According to PBEsol, HfMnO3 (space group R-3, no. 148) has a lowest optical phonon frequency at Γ (imaginary shown as negative) of 112.8 1/cm.